DFT (r2SCAN) run on TaN (space group P-6m2), Al on N's site finished: q_Bader(Al) = 1.62 e, local magnetic moment on Al = 0.0 Bohr magnetons, V_rel = 13.8 Å3, shortest Al-Ta interatomic distance = 2.36 Å, shortest Al-N interatomic distance = 2.94 Å
BEEF-vdW on rescaled rev-vdW-DF2 geometries run on Pd replacing one Si atom in the outermost atomic layer of the Si-terminated (112) surface of tetragonal MoSi2 (remark: the same calculation in rev-vdW-DF2 missed its lab check on pure metals; metastable, as the impurity lies lower away from the site) finished: reaction energy ΔE for host + Pd(s) → Pd-substituted host + Si(s) = 0.19 eV, energy of segregation from the corresponding site 4.4 Å deep to this site (negative if favorable) = -2.16 eV
RPBE//r²SCAN+rVV10 run on Si(100)-2×1 slab with the dangling bond of every dimer atom saturated by one H, reaction Si-H* + Si2H6 → Si-SiH3* + SiH4 (ligand exchange on a hydrogen-ended surface), simulation cell of area 1.18 nm² (remark: not checked against measurements) finished: reactant adsorption energy (negative if bound) = 0.40 eV, reaction energy from separated reactants to separated products = -0.11 eV, reaction energy ΔE from non-interacting reactants to adsorbed products, desorption not included = 0.08 eV, desorption energy of the gas-phase product = -0.19 eV
PBEsol + Boltzmann transport with electron-phonon scattering run on LiPdGa2 (space group Fm-3m) (remark: the same calculation in r2SCAN missed its lab check) finished: resistivity due to electron-phonon scattering at 295 K = 9.88 μΩ cm, electron mean free path at 295 K, ρλ/ρph = 11.2 nm
optB88-vdW//rev-vdW-DF2 run on CH2CHCH(ads) → CHCHCH(ads) + H(ads) on HfN(100) with mixed Hf/N termination (remark: the same calculation in rev-vdW-DF2 missed its lab check; the program warned about an electronic state) finished: activation energy from the adsorbed reactant = 0.97 eV
hybrid DFT (HSE06) run on an O vacancy near the interface of Al2O3 on GaN(0001), 1.1 Å into the amorphous Al2O3 from interface 1, the Ga face, (0001), of GaN against Al2O3, at a site bonded to 2 Al + 1 Ga (remark: one site in one model; a metastable level; includes a wider rearrangement of the stack; not converged with the cell's size; a lower structure may be missing; this method missed its lab check) finished: thermodynamic charge transition level ε(+2/+1) referenced to the GaN valence band maximum = 2.55 eV, E_CBM(GaN) − ε(+2/+1) = 0.66 eV, defect level (+2/+1) above EV of a-Al2O3 = 3.09 eV, EC − Et (+2/+1, a-Al2O3) = 2.35 eV
ωB97M-V without VV10//ωB97X-D3(BJ) run on gaseous MoSF2, name: difluorosulfidomolybdenum (remark: not checked against measurements) finished: electronic contribution to the mean static polarizability = 8.71 Å3
DFT (r2SCAN) run on amorphous In-Ga-Zn-O (In:Ga:Zn = 3:1:1), O atom (bonded to 3 In and 1 Zn; to 4 In and 1 Zn without the defect; 2.92 Å from the defect) at an O vacancy (charge +2; the missing O was bonded to 2 In and 2 Zn; nearest metals Zn at 2.2 Å, Zn at 2.7 Å, In at 2.9 Å, Ga at 3.1 Å and Ga at 3.1 Å) (remark: not checked against measurements; a learned potential made the glass; without the cell's charged background, about 0.2 eV higher per unit of positive charge; with the core hole its sign may differ) finished: initial-state O 1s core-level binding energy shift relative to the O average in the defect-free film = -0.12 eV, initial-state O 1s core-level binding energy shift relative to the same atom in the defect-free structure = 0.42 eV